{"formula": "InGaS2Se", "sg": "Cm, no. 8", "xc": "hybrid DFT (HSE06)", "computed lowest direct bandgap [eV]": 1.448}
{"formula": "KBiTe2", "sg": "R-3m, no. 166", "case": "(11-20) facet, 9.0 Å film", "xc": "hybrid DFT (HSE06)", "surface energy per unit area [J/m2]": 0.23}
{"formula": "BeCu2SiS4", "sg": "I-42m, no. 121", "case": "I dopant on a S site (I_S), 1 in 20", "xc": "mTASK", "net magnetic moment of the simulation cell (spin only) [Bohr magnetons]": 1, "largest local magnetic moment (spin contribution) [Bohr magnetons]": 0.306}
{"formula": "GdNbO4", "sg": "C2/c", "case": "Eu substituting for Gd, 1 in 4", "xc": "r2SCAN0", "computed HOMO-LUMO gap [eV]": 4.965, "net magnetic moment of the simulation cell (spin only) [Bohr magnetons]": 27, "largest local magnetic moment (spin contribution) [Bohr magnetons]": 6.960}
{"formula": "Ba2MgAg3Zn4", "sg": "C222, no. 21", "case": "Al dopant on a Zn site (Al_Zn) (site 1 of 3), 1 in 12", "xc": "DFT (PBEsol)", "energy of substitution [eV]": -0.15}
{"formula": "Sn3GeS4Se4", "sg": "Pm, no. 6", "case": "2D sheet, 2 layers", "xc": "HSE06+D3", "energy of cleavage [J/m2]": 0.23}
{"formula": "GdLa3O", "sg": "Cmmm, no. 65", "xc": "hybrid DFT (HSE06)", "density of electronic states g(E) within roughly 0.4 eV on either side of the Fermi level [states/eV per atom]": 0.692, "largest local magnetic moment (spin contribution) [Bohr magnetons]": 7.813}
{"formula": "Ga3AlSeTe5", "sg": "Cm", "xc": "hybrid DFT (HSE06)", "computed largest gap near E_F [eV]": 1.260, "computed HOMO-LUMO gap [eV]": 1.260}